| compound | symmetry | method | atomic volume [Å^3/atom] |
|---|---|---|---|
| Hf₃TaO | Pm3̄m | SOGGA | 16.9 |